NiAs-type IrSb
functional: optB86b-vdW
magnetic moment: 0.00 μB per atom

B20 ruthenium monosilicide
functional: r²SCAN
magnetic moment: 0.00 μB per atom

monoclinic SrLaN4 (strontium lanthanum nitride) (C2)
functional: r²SCAN
magnetic moment: 0.00 μB per atom

trigonal Fe-Ga-Al compound Fe7GaAl4 (P-3m1)
functional: r²SCAN
magnetic moment: 1.39 μB per atom

hexagonal gallium(III) arsenate (P6222)
functional: r²SCAN
magnetic moment: 0.00 μB per atom

rhombohedral Sn4GeTe4Se (R3m)
functional: r²SCAN+rVV10
magnetic moment: 0.00 μB per atom

CuAl2-type iron distannide
functional: r²SCAN
magnetic moment: 0.00 μB per atom

α-gallium oxide hydroxide (Pnma)
functional: r²SCAN+rVV10
magnetic moment: 0.00 μB per atom